{"compound": "amorphous Si:H at 10 at.% H concentration (cell composition H₁₂Si₁₀₈)", "system": "reaction Si-H + CH3OH → Si-OCH3 + H2 of one molecule with one Si-H bond, at one 1.5 Å bond picked for a low transition state, with the attacked Si bonded to H at 1.50, Si at 2.35, Si at 2.45 and Si at 2.49 Å, and the leaving H to 1 Si, with the molecule beside it, before it reacts", "method": "r2SCAN+rVV10", "remark": "a learned potential made the glass", "Bader charge of the attacked Si [e]": 0.62, "Bader charge of the leaving H [e]": -0.62, "Bader charge of the molecule's O [e]": -1.18, "Bader charge of the transferred H [e]": 0.60}
{"compound": "organosilicate glass (SiCOH) with CH3/Si = 1 (Si₂₂C₂₂O₃₃H₆₆ model)", "system": "reaction Si-CH3 + CH3OH → Si-OCH3 + CH4 of one molecule with one Si-CH3 bond, post-reaction structure, single representative site, starting from Si-C length 1.86 Å, attacked Si coordination 2 O + 2 C, leaving C coordination 3 H + 1 Si, angles at C of 110, 111 and 112 deg to the bond", "method": "r2SCAN+rVV10", "remark": "the glass is a bond-switching model", "Bader charge of the attacked Si [e]": 3.14, "Bader charge of the molecule's O [e]": -1.40}
{"compound": "Si₄₀C₄₄H₆₀ model of a-SiC:H at 42 at% H", "system": "reaction Si-CH3 + CH3OH → Si-OCH3 + CH4 of one molecule with one Si-CH3 bond, one representative 1.86 Å Si–C bond, attacked Si bonded to 4 C, leaving C bonded to 3 H and 1 Si at 107°, 113° and 114° to the bond, before the molecule arrives", "method": "r2SCAN+rVV10", "remark": "the glass is a bond-switching model", "Bader charge of the attacked Si [e]": 2.75, "Bader charge of the leaving C [e]": -0.76}
{"compound": "H-containing amorphous SiBCN (8 at.% H, simulated as Si₂₈B₂₄N₅₄C₈H₁₀)", "system": "reaction Si-N + CH3OH → Si-OCH3 + H-N of one molecule with one Si-N bond, at one 1.84 Å bond picked for a low transition state and for a low product, with the attacked Si bonded to 4 N, and the leaving N to 3 Si at angles of 108° and 129° to the bond, at the transition state", "method": "r2SCAN+rVV10", "remark": "the glass is a bond-switching model", "Bader charge of the attacked Si [e]": 3.04, "Bader charge of the leaving N [e]": -2.18, "Bader charge of the molecule's O [e]": -1.35, "Bader charge of the transferred H [e]": 0.67}